Task: estimate the HSE06 ΔSCF result for an O atom (bonded to 1 Si at 1.58 Å and 1 Al at 1.77 Å with an angle of 148°; 3.0 Å from the defect's centre; 0.2 Å into the amorphous Al2O3 from the interface) at a Si dangling bond (backed by two Si and one O) with P in place of the Si (charge -2; 0.5 Å into the Si from the interface) in a stack of Al2O3 on Si(001) (remark: atoms' shifts narrowly missed their lab check; one small model of the interface; includes a wider rearrangement of the stack; the defect has rebonded away from its first site).
Answer: O 1s BE shift vs. the same atom without the defect -2.02 eV

Task: estimate the HSE06 ΔSCF on r²SCAN geometries result for an O atom (of a hydroxyl; neighbours Ga at 1.97 Å (which has 4 O), Ga at 2.22 Å (5 O), Zn at 2.22 Å (5 O); H at 0.972 Å; 0.97 Å from the defect) at interstitial H (charge -1; as a hydroxyl; nearest metals Ga at 2.2 Å, Zn at 2.5 Å, Ga at 2.5 Å, Ga at 2.7 Å and Ga at 3.1 Å) in amorphous gallium zinc oxide with an atomic Ga:Zn ratio of 5:1 (remark: a learned potential made the glass; metals trap two of the electrons; includes a lasting rearrangement of the glass; without the cell's charged background, about 0.2 eV higher per unit of positive charge).
Answer: core-electron binding energy shift ΔCEBE of O 1s from the O mean in the defect-free film 0.15 eV

Task: estimate the HSE06 ΔSCF result for an O atom (bonded to 1 Al at 1.74 Å and 2 Hf at 2.09 to 2.32 Å; 2.6 Å from the defect's centre; 1.0 Å into the amorphous HfO2 from the interface) at an O vacancy with added H (charge -1; 0.3 Å into the amorphous HfO2 from the interface) in a stack of a-HfO2/a-Al2O3 stack (remark: atoms' shifts narrowly missed their lab check; one small model of the interface; includes a wider rearrangement of the stack).
Answer: O 1s BE shift vs. the same atom without the defect -0.17 eV

Task: estimate the r²SCAN ΔSCF result for an O atom (neighbours Ga at 1.80 Å (which has 4 O), Ga at 1.82 Å (3 O); 2.64 Å from the defect) at an O vacancy (charge 0; the missing O was bonded to 1 In and 2 Ga; nearest metals Ga at 1.3 Å, Ga at 1.8 Å, In at 2.4 Å, Ga at 3.3 Å and Ga at 3.6 Å) in amorphous indium gallium oxide with an atomic In:Ga ratio of 1:5 (remark: not checked against measurements; a learned potential made the glass).
Answer: core-electron binding energy shift ΔCEBE of O 1s from the O mean in the defect-free film -1.21 eV